At the BEEF-vdW level, Ag7Cu2 [I4/mmm] shows a D(E) averaged from about 0.2 eV below to about 0.2 eV above E_F of 0.271 states/eV per atom. According to DFT (r2SCAN), Y4Co2InGa3 [Cm] (-1.5% [010] uniaxial strain) has a D(E) averaged from about 0.2 eV below to about 0.2 eV above E_F of 0.734 states/eV per atom. At the DFT (r2SCAN) level, Ca2RuCoSn4 [Amm2] (+1.5% biaxial strain in the (001) plane, other dimensions held) shows a nearest-neighbor distance averaged over all atoms of 2.773 Å, a shortest bond length from Ru to its first coordination sphere of 2.746 Å and a longest Ru–neighbour distance in the first coordination sphere of 3.276 Å. At the DFT (LDA) level, CS2 [P42/mnm] shows a calculated E_g of 2.9 eV.